DFT results

## Nb2VMn3 in R-3m, (20-25) surface
r2SCAN meta-GGA results
surface energy: 2.65 J/m2

## Sr$_{2}$Sc$_{2}$B$_{4}$O$_{11}$ in P-1
r2SCAN meta-GGA results
net magnetic moment: 0.00 μB/atom

## Fr4Sr3CaBi4 in Pm, (010) surface
r2SCAN+rVV10 results
surface energy: 0.48 J/m2

## Sc$_{2}$SnSe$_{5}$ in P-1
r2SCAN+rVV10 results
computed least direct gap: 0.48 eV